First-principles data

crystal & space group & case & functional & remark & result \\
\hline
Ag3RuF7 & No. 8 & - & DFT (r2SCAN) & - & max. atomic spin moment ms 1.517 μ_B \\
Ba3CrN3 & Cmcm & - & MS-B86bl & doubtful: it includes the strain energy of another functional's geometry & formation energy -0.55 eV/atom \\
Nb3VPt8 & Immm & - & DFT (r2SCAN) & - & cell volume per atom 15.9 Å³/atom \\
Sn2Cd3Se2Te3 & R-3m & - & DFT (PBEsol) & - & formation energy -0.34 eV/atom \\
ScPb & Pnma & - & DFT-LDA & - & near-Fermi-level density of states (DOS, window half-width ≈ 0.2 eV) 0.691 states/eV per atom \\
n-butane (C4H10) & - & under 1 GPa pressure & HSE06+D3 & - & calculated smallest direct gap 8.773 eV \\
KAuBa2Sb2 & No. 187 & - & DFT (PBEsol) & - & formation energy -0.57 eV/atom \\
Ca2TiRh3 & No. 166 & - & DFT (PBEsol) & - & mass density 6.749 g/cm³; mean nearest-neighbour distance 2.677 angstrom; cell length a 5.622 angstrom; unit cell dimension c 11.78 angstrom; average nearest-neighbor distance at the 6-coordinate Ti site 2.547 angstrom \\
Hf3ZrS6Se2 & No. 12 & - & PBE0 & - & calculated E_gap 2.03 eV \\
Ca2SiTe4 & No. 74 & Imma-ordered, unlike-pair fraction 46% & r2SCAN-L & - & near-Fermi-level density of states (DOS, window half-width ≈ 0.4 eV) 0.416 states/eV per atom \\
WNi7 & Fm-3m & - & TM & doubtful & formation energy 0.03 eV/atom \\
Nb3SnS5Se3 & No. 156 & under 2 GPa pressure & TASK & - & near-Fermi-level density of states (DOS, window half-width ≈ 0.4 eV) 0.452 states/eV per atom \\
LaNbO4 & No. 141 & - & EV93 & doubtful & directionally averaged hole effective mass (harmonic mean) 1.866 m_0 \\
TiRhCoGa & No. 216 & - & DFT (PBEsol) & not the ground state & near-Fermi-level density of states (DOS, window half-width ≈ 0.2 eV) 0.597 states/eV per atom; avg. Fermi velocity vF 2.617 10⁵ m/s; spin polarization ratio near the Fermi energy 40.59 %; Voigt–Reuss–Hill shear modulus 58.74 GPa; Young's modulus (Voigt–Reuss–Hill average) 160.7 GPa; elastic stiffness constant C11 234.1 GPa \\
Sc3HfAg4 & No. 123 & - & DFT (r2SCAN) & - & near-Fermi-level density of states (DOS, window half-width ≈ 0.4 eV) 0.935 states/eV per atom \\
BaSrScNbO6 & No. 146 & - & DFT (PBEsol) & - & cell volume per atom 13.4 Å³/atom \\
IrAg7 & No. 225 & - & SevenNet-l3i5 (machine-learned potential) & - & min. optical phonon freq. at Γ (imag. as negative) 64.81 cm-1 \\
MnGa2Al6 & No. 189 & -1% uniaxial deformation along [0001] & r2SCAN+rVV10 & - & near-Fermi-level density of states (DOS, window half-width ≈ 0.2 eV) 0.281 states/eV per atom; strain energy 0.588 meV/atom; σ (uniaxial, tension positive) -1.273 GPa \\
Mn5Ir4 & No. 139 & under 3 GPa pressure & v2-sregTM & not the ground state; doubtful & near-Fermi-level density of states (DOS, window half-width ≈ 0.2 eV) 0.676 states/eV per atom; spin polarization ratio near the Fermi energy 36.62 %; max. atomic spin moment ms 2.670 μ_B \\
Sc2PdSb3 & P-4m2 & -0.75% biaxial strain in the (001) plane & DFT (r2SCAN) & - & lattice strain Δd/d0 of the (001) planes 0.686 % \\
Fe2CoNiGe8 & No. 71 & (010) biaxial strain, ε = -1.6% & DFT (PBEsol) & - & near-Fermi-level density of states (DOS, window half-width ≈ 0.4 eV) 0.405 states/eV per atom; spin polarization ratio near the Fermi energy 16.24 %; max. atomic spin moment ms 0.549 μ_B; strain energy 8.665 meV/atom; half-trace of the in-plane stress tensor (compression negative) -5.391 GPa \\
Sn3MgO4 & No. 38 & - & evGW@r2SCAN & - & calculated E_gap 1.93 eV \\
SrIrNiBiSb & P4/nmm & - & SCAN & - & near-Fermi-level density of states (DOS, window half-width ≈ 0.2 eV) 0.690 states/eV per atom \\
CaAg2S2 & P-3m1 & at 10 GPa & hybrid DFT (HSE06) & - & lowest photon energy hν with α ≥ 10 μm⁻¹ 3.996 eV; reflectance at 589 nm 20.48 %; refractive index at 589 nm 2.653; optical constant k at λ = 589 nm 0.023; refractive index at 193 nm 2.597; optical constant k at λ = 193 nm 1.562 \\